Calculated properties

Cd1 Fr1 Nd1 Po2 Te1 (Cmcm) by r2SCAN+rVV10 => K0 21 GPa
Fe2 Ga1 Ge1 (P4/mmm) by r2SCAN meta-GGA => K0 111 GPa
Y2Mn3Se3Br6 (R3c) by r2SCAN meta-GGA => K0 14 GPa
N1 Ti3 Zn2 (P4_132) by r2SCAN meta-GGA => K0 155 GPa